DFT results

With r²SCAN, we obtain for the (110) surface of Pd3AuZn4 in P4/mmm (6.1 Å film) a work function Φ of 4.58 eV. With rev-vdW-DF2, we obtain for the (110) surface of Mg3Au4Zn in P4/mmm (11.5 Å film) a work function Φ of 4.55 eV. Calculations on an isolated sheet of PbSnSe2 (lead tin selenide) in R3m (4 monolayers) with N12 (remark: doubtful) yield a work function Φ of 5.11 eV. Calculations on a (0 1 0)-oriented surface of CoTiRhSe4 (cobalt titanium rhodium selenide) in Cm (8.7 Å thick) with r²SCAN (remark: doubtful) yield a work function Φ of 5.28 eV. With r2SCAN+SOC, we obtain for a (10-10)-oriented surface of Ti-Ta-Nb-Ru compound Ti3TaNb2Ru6 in P-3m1 (11.4 Å thick) a work function Φ of 3.84 eV. Calculations on the (001) surface of LaAu in Pnma (8.9 Å film) with r²SCAN yield a work function Φ of 2.75 eV. Calculations on a thin film exposing the (110) face of Ca-Sc-Pd compound CaSc4Pd5 (ca. 9 Å thick, in the ordered crystal's own setting, outermost Ca sites occupied by La) with HSE12s yield a work function Φ of 3.28 eV. With HSE06, we obtain for a (1 0 0)-oriented surface of HfTi4MoN6 (hafnium titanium molybdenum nitride) in C2/m (13.6 Å thick) a work function Φ of 3.44 eV. Calculations on a (11-20)-oriented surface of Ru-Co-Ni compound Ru3Co2Ni in P3m1 (7.9 Å thick) with HSE06 (remark: doubtful) yield a work function Φ of 4.26 eV. Calculations on a (10-10)-oriented surface of CrRhAs (chromium rhodium arsenide) in P-62m (5.5 Å thick) with r²SCAN (remark: not the ground state) yield a work function Φ of 4.19 eV. Calculations on a (11-20)-oriented surface of V2S3 (vanadium sulfide) in R-3c (5.6 Å thick) with HSE06 (remark: doubtful: a missing or small moment may come from starting with too little spin, or none) yield a work function Φ of 5.08 eV. Calculations on a (1 0 0)-oriented surface of Nb-W-Mo compound Nb2W2Mo3 in C2/m (14.9 Å thick) with LDA yield a work function Φ of 4.14 eV. Calculations on the (110) surface of TiNb in Pm-3m (13.7 Å film) with r²SCAN yield a work function Φ of 4.57 eV. Calculations on a (0 0 1)-oriented surface of RuBiO4 (ruthenium bismuth oxide) in P2_1/c (3.7 Å thick) with LDA yield a work function Φ of 5.11 eV. Calculations on a (0 0 1)-oriented surface of LaAlGe2 (lanthanum aluminum germanide) in Cmcm (9.4 Å thick) with GGA-PBEsol yield a work function Φ of 3.67 eV. Calculations on an isolated sheet of PtV2Te6 (platinum vanadium telluride) in C2/m (2 monolayers) with HISS yield a work function Φ of 5.29 eV. Calculations on the (110) surface of YScAgZn in F-43m (9.8 Å film) with TASK yield a work function Φ of 3.16 eV. With r²SCAN, we obtain for the (010) surface of Mg5Rh6Te in Cmmm (19.7 Å film) a work function Φ of 4.21 eV. Calculations on the (100) surface of LaPtPdGa2 in P4/nmm (8.6 Å film) with r2SCAN+SOC yield a work function Φ of 3.93 eV. With HSEsol, we obtain for the (100) surface of Zr4NiGe in I422 (6.5 Å film) a work function Φ of 2.94 eV. Calculations on a (1 1 0)-oriented surface of La3NTeSe in P2_1/m (3.8 Å thick) with LDA yield a work function Φ of 2.89 eV. Calculations on a (1 0 0)-oriented surface of Nb2WTiO8 (niobium tungsten titanium oxide) in Cmmm (6.8 Å thick) with GGA-PBEsol yield a work function Φ of 4.17 eV. With HSE06, we obtain for a (0 0 1)-oriented surface of Ti5Ru6As (titanium ruthenium arsenide) in Immm (12.9 Å thick) a work function Φ of 4.65 eV. With LDA, we obtain for a sheet of Nb2CSTe in P3m1 (1 layer) (remark: doubtful) a work function Φ of 5.98 eV.